Simulation summary

## Na2TlInBr4 (P2/m), +3% [100] uniaxial strain
HSE06 hybrid DFT results
volume: 32.7 Å³/atom

## LaCu2Sn3 (P6/mmm), on the lattice of LaCu2Ga3
MACE-MPA-0 (machine-learned potential) results
lowest optical phonon at the zone centre (negative if imaginary): -84.46 cm⁻¹